formula & case & method & interatomic distance d(Co-F) [Å] & interatomic distance d(Co-N) [Å] & angle subtended at Co by F and N [°] \\
\hline
gaseous CoF(NH2)⁻ & triplet, anion of: amidofluorocobalt & ωB97X-D3(BJ) & 1.834 & 1.878 & 175 \\